First-principles data

| compound | space group | system | theory | remark | result |
|---|---|---|---|---|---|
| (11-21) WC-type RuB surface | - | - | RPBE | - | adsorption energy of CO by RPBE -1.674 eV |
| (010) orthorhombic PdGeSb surface | Pbca, #61 | - | RPBE | - | adsorption energy of CO by RPBE -0.18 eV; adsorption energy of COOH by RPBE -0.03 eV; adsorption energy of CO less that of COOH by RPBE -0.14 eV |
| (100) tetragonal Rh2ThGe2 surface | I4/mmm, #139 | slab: large | RPBE | - | adsorption energy of CO by RPBE -1.802 eV |
| (103) tetragonal Ni2TmP2 surface | I4/mmm, #139 | - | RPBE | - | adsorption energy of CO by RPBE -1.01 eV |
| (112) tetragonal AlAu5Ag surface | P4/mmm, #123 | - | RPBE | - | adsorption energy of CO by RPBE -0.25 eV |
| (0001) rhombohedral Bi3Se4 surface | R-3m, #166 | - | RPBE | - | adsorption energy of CO by RPBE -0.01 eV; adsorption energy of COOH by RPBE 0.22 eV; adsorption energy of CO less that of COOH by RPBE -0.23 eV |
| (001) tetragonal Y5SbTe4 surface | I4/mmm, #139 | - | RPBE | - | adsorption energy of CO by RPBE -0.58 eV |
| (111) cubic ZnNi4Sc surface | F-43m, #216 | - | RPBE | - | adsorption energy of CO by RPBE -1.89 eV; adsorption energy of COOH by RPBE -1.19 eV; adsorption energy of CO less that of COOH by RPBE -0.70 eV |
| (201) orthorhombic ordered Zr0.25Ti0.75N surface | Cmmm, #65 | - | RPBE | - | adsorption energy of CO by RPBE -0.53 eV |
| TaFeSi2 | Pbam | (001) surface, slab: large | RPBE | - | adsorption energy of CO by RPBE -1.483 eV |
| tetragonal CuZr4Ge | P4/mcc, #124 | slab: large | RPBE | −2.85 eV and −2.41 eV on other faces | adsorption energy of CO by RPBE -2.783 eV |
| RuAuBe2 | P4/mmm | (110) surface | RPBE | - | adsorption energy of CO by RPBE -1.85 eV |
| (0001) hexagonal Be2Ru surface | P6_3/mmc, #194 | - | RPBE | - | adsorption energy of CO by RPBE -1.477 eV |
| (100) orthorhombic Ag2Sr3Ge3 surface | Cmcm, #63 | - | RPBE | - | adsorption energy of CO by RPBE -0.78 eV |
| monoclinic CuHf3Si3 | C2/m, #12 | - | RPBE | −1.56 eV on another face | adsorption energy of CO by RPBE -1.00 eV |
| (0001) GaMo2C MAX phase surface | P6_3/mmc, #194 | slab: large | RPBE | - | adsorption energy of CO by RPBE -1.962 eV |
| (0001) rhombohedral Ga2Ta5C3 surface | R-3m, #166 | slab: large | RPBE | - | adsorption energy of CO by RPBE -2.174 eV |
| Nb7Ni6 | R-3m | (0001) surface, slab: large | RPBE | - | adsorption energy of CO by RPBE -2.00 eV |
| (100) tetragonal InNi7As2 surface | I4/mmm, #139 | - | RPBE | - | adsorption energy of CO by RPBE -1.60 eV |
| LiNi4Cu7 | P4mm | (001) surface | RPBE | - | adsorption energy of CO by RPBE -0.78 eV; adsorption energy of COOH by RPBE -1.03 eV; adsorption energy of CO less that of COOH by RPBE 0.25 eV |
| (2-1-11) trigonal GaTlS surface | P31m, #157 | - | RPBE | relaxed again to a volume 15% larger than its try's | adsorption energy of CO by RPBE -0.01 eV |
| (111) pyrochlore Mo2Gd2O7 surface | - | - | RPBE | - | adsorption energy of CO by RPBE -0.996 eV |
| La2Al3Si | Pmm2 | (010) surface | RPBE | - | adsorption energy of CO by RPBE -2.17 eV |
| (131) monoclinic Hf5ScN6 surface | C2/m, #12 | - | RPBE | - | adsorption energy of CO by RPBE -0.71 eV |